DFT results

| Formula | Space group | Case | Method | Remark | Apparent carrier density from the size of the mean Hall coefficient at 295 K [×10²² cm⁻³] | Hall mobility at 295 K per nm of mean free path [cm²/(V s)] |
|---|---|---|---|---|---|---|
| orthorhombic Ca2AgSi3 | Fmmm, no. 69 | crystal structure from r²SCAN, cell edges a, b, c in order of increasing length | HSE06 + Boltzmann transport with a constant mean free path | the same calculation in r2SCAN missed its lab check; the mean Hall coefficient's sign depends on the scattering that is assumed; so anisotropic that a polycrystal's value can lie far from the mean | 2.12 | 0.441 |
| orthorhombic LuNiGa4 | Cmcm, no. 63 | DFT-r2SCAN optimised structure, a0 < c0 < b0 | PBEsol + Boltzmann transport with a constant mean free path | the same calculation in r2SCAN missed its lab check; so anisotropic that a polycrystal's value can lie far from the mean | 2.43 | 1.63 |
| hexagonal NbRh3 | P63/mmc, no. 194 | structure optimized with r2SCAN | PBEsol + Boltzmann transport with a constant mean free path | the same calculation in r2SCAN missed its lab check; may not be converged | 4.62 | 1.46 |
| orthorhombic LaPtSi2 | Cmcm, no. 63 | r2SCAN-optimized geometry with lattice parameters c < a < b | LAK + Boltzmann transport with a constant mean free path | the same calculation in r2SCAN missed its lab check; so anisotropic that a polycrystal's value can lie far from the mean | 1.79 | 2.03 |
| CaNi2Si2 | I4/mmm | r2SCAN structure | r2SCAN + Boltzmann transport with a constant mean free path | this method missed its lab check; the bands' parts of the mean Hall coefficient nearly cancel, so unequal scattering could change even its sign | 13.6 | 0.487 |
| tetragonal YGa6 | P4/nbm, no. 125 | structure optimized with r2SCAN | PBEsol + Boltzmann transport with a constant mean free path | the same calculation in r2SCAN missed its lab check; so anisotropic that a polycrystal's value can lie far from the mean | 2.55 | 0.988 |
| LaB2C2 | P4/mbm | r2SCAN structure | r2SCAN + Boltzmann transport with a constant mean free path | this method missed its lab check | 2.03 | 1.79 |
| CaPtP | Pmc21 | r2SCAN structure, axes a < c < b | PBEsol + Boltzmann transport with a constant mean free path | the same calculation in r2SCAN missed its lab check; it has a gap, or nearly one, in some functional, so may be no metal; so anisotropic that a polycrystal's value can lie far from the mean | 0.550 | 0.799 |
| orthorhombic Zr3As2 | Pnma, no. 62 | r2SCAN-optimized geometry with lattice parameters b < c < a | PBEsol + Boltzmann transport with a constant mean free path | the same calculation in r2SCAN missed its lab check | 1.92 | 1.09 |
| tetragonal RhIn3 | P42/mnm, no. 136 | structure optimized with r2SCAN | r2SCAN+SOC + Boltzmann transport with a constant mean free path | the same calculation in r2SCAN missed its lab check | 1.87 | 0.799 |
| NbRh | P4/mmm | r2SCAN structure | r2SCAN + Boltzmann transport with a constant mean free path | this method missed its lab check; the lattice has imaginary phonons at 295 K in one or more functionals | 8.57 | 1.25 |
| YMgAg | P-62m | r2SCAN structure | PBEsol + Boltzmann transport with a constant mean free path | the same calculation in r2SCAN missed its lab check; so anisotropic that a polycrystal's value can lie far from the mean | 1.27 | 3.07 |
| cubic Li3Pd | Fm-3m, no. 225 | structure optimized with r2SCAN | r2SCAN+SOC + Boltzmann transport with a constant mean free path | the same calculation in r2SCAN missed its lab check | 2.28 | 2.07 |
| tetragonal LaOsGe3 | I4mm, no. 107 | structure optimized with r2SCAN | PBEsol + Boltzmann transport with a constant mean free path | the same calculation in r2SCAN missed its lab check | 9.83 | 0.322 |
| fluorite-type NbH2 | - | structure optimized with r2SCAN | PBEsol + Boltzmann transport with a constant mean free path | the same calculation in r2SCAN missed its lab check | 4.64 | 1.64 |
| RbCu4S3 | P4/mmm | r2SCAN structure | r2SCAN+SOC + Boltzmann transport with a constant mean free path | the same calculation in r2SCAN missed its lab check; so anisotropic that a polycrystal's value can lie far from the mean | 0.624 | 3.32 |
| CrB4 | Pnnm | r2SCAN structure, axes c < a < b | LAK + Boltzmann transport with a constant mean free path | the same calculation in r2SCAN missed its lab check; so anisotropic that a polycrystal's value can lie far from the mean | 0.786 | 1.79 |
| cubic Sc3PbC | Pm-3m, no. 221 | structure optimized with r2SCAN | HSE06 + Boltzmann transport with a constant mean free path | the same calculation in r2SCAN missed its lab check | 1.50 | 2.08 |
| hexagonal RbAu4In6 | P-6m2, no. 187 | structure optimized with r2SCAN | LAK + Boltzmann transport with a constant mean free path | the same calculation in r2SCAN missed its lab check | 1.77 | 1.99 |
| orthorhombic CaRhIn4 | Pmma, no. 51 | r2SCAN-optimized geometry with lattice parameters b < c < a | HSE06 + Boltzmann transport with a constant mean free path | the same calculation in r2SCAN missed its lab check | 0.920 | 2.33 |
| hexagonal Pt2B | P63/mmc, no. 194 | structure optimized with r2SCAN | r2SCAN+SOC + Boltzmann transport with a constant mean free path | the same calculation in r2SCAN missed its lab check; the lattice has imaginary phonons at 295 K in one or more functionals | 4.69 | 1.40 |
| orthorhombic K3Au5Tl | Imma, no. 74 | DFT-r2SCAN optimised structure, a0 < c0 < b0 | r2SCAN + Boltzmann transport with a constant mean free path | this method missed its lab check | 0.667 | 2.39 |
| tetragonal SrRu2P2 | I4/mmm, no. 139 | structure optimized with r2SCAN | r2SCAN + Boltzmann transport with a constant mean free path | this method missed its lab check | 3.49 | 0.878 |
| Bi2Ge3Te6 | R3m | r2SCAN structure | r2SCAN + Boltzmann transport with a constant mean free path | this method missed its lab check; without dispersion, so weakly bound layers or chains may lie too far apart; its Fermi surface is small, so slight doping could change this greatly; it has a gap, or nearly one, in some functional, so may be no metal | 0.0147 | 13.2 |